With r2SCAN on r2SCAN+rVV10 geometries, we obtain for a free-standing (101) film of 8 cation layers cut from tetragonal (P42/nmc) ZrO2 (indexed on a 3.6 × 3.6 × 5.2 Å cell, with 4 H2O taken up on each face per 45 Å² cell) (remark: not checked against measurements; sensitive to the arrangement of H) a magnitude of the difference between its faces' vacuum levels of 0.01 eV.
Calculations on a free-standing (110) film of 8 cation layers cut from monoclinic (P21/c) Hf0.5Zr0.5O2 (Hf and Zr in alternate planes, with 3 × (O replaced by NH) on each face per 38 Å² cell) with PBEsol on r2SCAN+rVV10 geometries (remark: not checked against measurements; sensitive to the arrangement of H) yield a magnitude of the difference between its faces' vacuum levels of 0.01 eV.
Calculations on a freestanding HfO₂ membrane with (100) faces and 6 cation layers, derived from the antipolar orthorhombic Pbca polymorph (indexed on a 10.0 × 5.2 × 5.0 Å cell, with 3 H2O taken up on each face per 26 Å² cell) with LDA on r2SCAN+rVV10 geometries (remark: not checked against measurements; some molecules are loosely bound and turn easily; sensitive to the arrangement of H) yield a magnitude of the difference between its faces' vacuum levels of 0.00 eV.
With LDA on r2SCAN+rVV10 geometries, we obtain for a free-standing (101) film of 6 cation layers cut from rutile (P42/mnm) TiO2 (2×1 cell, with 7 H2O taken up on each face per 50 Å² cell) (remark: not checked against measurements; some molecules are loosely bound and turn easily; sensitive to the arrangement of H) a magnitude of the difference between its faces' vacuum levels of 0.11 eV.